Compound  System  Functional  Remark  Result
reaction of HF with Ge(SiH₃)(OH)₂–SiH₃ (model compound for SiGe) that cleaves the Ge–Si linkage in aqueous solution  1 extra explicit H2O, 1 M etchant, direct path, no adduct  ωB97M-V/SMD//B3LYP-D4  this method missed its lab check  electronic energy of the reactant complex relative to the isolated reactants -31.7 kJ mol⁻¹; ΔE_el of the TS relative to the separated reactants, concerted Ge-F formation, Ge-Si breaking and H transfer 154.0 kJ mol⁻¹; E_el(product complex) − E_el(separated reactants) -63.0 kJ mol⁻¹
HBr-modified monoclinic HfO₂(1̄11) (0.8 HBr/nm², starting from the bare surface)  recoil ejection of OH from the surface, OH launched as a whole along the outward normal, its O having 2 bonds to surface Hf and lying 1.11 Å below the outermost atom, 1.31 nm² surface cell, T = 0 K  DFT-r2SCAN  not checked against measurements  frozen-fragment dissociation energy for loss of neutral OH 6.45 eV
amorphous Ga-Zn mixed oxide with a molar Ga-to-Zn ratio of 1:1  Ga atom (bonded to 4 O; 3.26 Å from the defect) at an O vacancy (charge +2; the missing O was bonded to 2 Ga and 1 Zn; nearest metals Zn at 1.6 Å, Ga at 2.2 Å, Ga at 2.6 Å, Zn at 3.2 Å and Ga at 3.3 Å)  LAK on r2SCAN geometries  such values missed their lab check; a learned potential made the glass; includes a lasting rearrangement of the glass  ⁷¹Ga quadrupole coupling C_Q (eQV_zz/h) 22.7 MHz
N₂O* → NO* + N* on Mo(110) already carrying 10.7 × 10¹⁴ CO/cm²  surface cell area 1.12 nm²  harmonic transition-state theory on r2SCAN+rVV10//rev-vdW-DF2  the same calculation in rev-vdW-DF2 missed its lab check on clean surfaces' barriers; an adsorbed state may be short-lived; the barrier may be too high, as the path starts above the reactants' lowest state  200 °C forward rate constant, log10(k/s⁻¹) 5.1; 300 °C forward rate constant, log10(k/s⁻¹) 6.6; 400 °C forward rate constant, log10(k/s⁻¹) 7.6
OH-terminated α-cristobalite SiO₂(101) bearing 4.9 single Si–OH groups per square nanometer  O atom (in HORu; bonded to H and Ru; accepting an H bond from O) of the adsorbed product of the step O-Ru(EtCp)* + H2O + H2O → O-Ru(OH)* + EtCpH + H2O (earlier: Ru(EtCp)(dmpd) binds at O-H and loses dmpd as Hdmpd; dmpd = 2,4-dimethylpentadienyl), θ = 0.61 nm⁻²  r2SCAN ΔSCF on r2SCAN+rVV10 geometries  not checked against measurements; the product may have lower forms  O 1s XPS peak shift in binding energy, referenced to O with 2 bonded H neighbours in H₂O vapour -2.12 eV; initial-state part of BE(O 1s) − BE(1s of O bonded to 2 H in H₂O gas) 0.74 eV; final-state contribution to the O 1s core-level shift relative to O bonded to 2 H in gas-phase H₂O -2.86 eV
4H-SiC(0001), with one OH on each top Si atom  ordered monolayer of the silanetriol C4H12O3Si (O-H* + R-Si(OH)3 → O-Si(OH)2R* + H2O, R = butyl), 4.88 molecules/nm², 2 per cell  rev-vdW-DF2  this kind of calculation missed its lab check; on the hexagonally stacked one of this polytype's two terraces; such tilts were far too large; the silanes aren't cross-linked  average chain tilt angle with respect to the surface normal 11.5 degrees
AlH(CH₃)₂* dissociation to Al(CH₃)₂* and H* on the Al/Ni-terminated NiAl(110) surface at a preadsorbed CH₂CHCH₂ coverage of 3.2 nm⁻²  surface cell area 0.94 nm²  harmonic transition-state theory on rev-vdW-DF2  this method missed its lab check on clean surfaces' barriers  200 °C forward rate constant, log10(k/s⁻¹) 10.7; 300 °C forward rate constant, log10(k/s⁻¹) 11.2; 400 °C forward rate constant, log10(k/s⁻¹) 11.5; log10 of the unblocked reaction probability per gas-surface encounter at 300 °C (no blocking by the layer) 0.0
uncovered (010) surface of beta-phase Ga₂O₃  etch step *Ga + *OH + HF(g) → *Ga-F + H2O(g) (HF turning OH into H2O; once the site has reacted with 1 HF), 1.37 nm² surface cell  HSE06-D3(BJ)//r2SCAN+rVV10  the surface is metastable, as it has a lower form  vacuum-aligned lowest unoccupied level of the product slab, free of gaseous products -4.44 eV
hydroxyl-covered monoclinic ZrO₂(001) with a bridging OH density of 7.5 × 10¹⁴ cm⁻²  N atom (in C8H24N4Ta; bonded to 2 C and Ta; one of 2 alike) of the adsorbed product of the step O-H* + Ta(NMe2)5 → O-Ta(NMe2)4* + HNMe2, θ = 0.93 nm⁻²  r2SCAN ΔSCF on r2SCAN+rVV10 geometries  not checked against measurements; the product may have lower forms  N 1s BE shift, ref. N bonded to 2 C and Ta in gaseous Ta(NMe2)5, averaged over 5 such atoms -0.14 eV; ΔBE_initial(N 1s) vs. N bonded to 2 C and Ta in gas-phase Ta(NMe2)5, 5-atom mean 0.89 eV; relaxation contribution to the N 1s BE shift relative to N bonded to 2 C and Ta in the free Ta(NMe2)5 molecule, a mean over 5 such atoms -1.03 eV
CHCHN on the Ni/Si-terminated NiSi(010) surface (b < a < c setting)  -  RPBE//rev-vdW-DF2  the same calculation in rev-vdW-DF2 missed its lab check  formation energy relative to CH₄(g), NH₃(g) and H₂(g) 3.09 eV
pair of parallel-oriented MoSi₂N₄ septuple layers stacked AbBcBbA BcCaCcB from bottom to top  vertical pressure P_z = 8 GPa, site labels in bottom-up order, uppercase anions  r2SCAN+rVV10  not checked against measurements  vacuum-aligned VBM at Γ (upper-side vacuum) -4.933 eV; layer 1 contribution to the VBM (layers counted from the bottom) 96 %; layer 2 contribution to the VBM (layers counted from the bottom) 4 %; vacuum-aligned CBM at K (top-side vacuum reference) -3.489 eV; fraction of the CBM state localized on layer 1 from the bottom 0.00 %; fraction of the CBM state localized on layer 2 from the bottom 100 %
alpha-Al₂O₃  Ru atom occupying an Al lattice site (Ru(Al)), in the q = -1 charge state  r2SCAN + T-matrix  not checked against measurements; the defect's scattering is probably a little low; a charged defect's resonance can depend on the cell's size  lowest resonance frequency of phonon scattering from scattering phase shifts, sharp and broad resonances alike 6.1 THz